DFT results

The band of the Si-O stretch of OH bonded to Si (mixed with the motion of the slab's own bonds; Si-O stretch of O bonded to Mo and Si; the lower in wavenumber of 2 such; 5 modes per cell) at the reacting site after the step O-H* + O-MoCl4* → (O)2MoCl3* + HCl (earlier: MoCl5 binds at O-H and loses Cl as HCl) on amorphous SiO2 with 4.1 OH per nm² (1.5 nm² cell) was studied in rev-vdW-DF2 (remark: not checked against measurements; one small patch, and a learned potential made the glass; another conformer than in r2SCAN+rVV10; the product may have lower forms), where its infrared intensity I$_{⊥}$ (per cell, field perpendicular to the surface plane) equals 44 km/mol.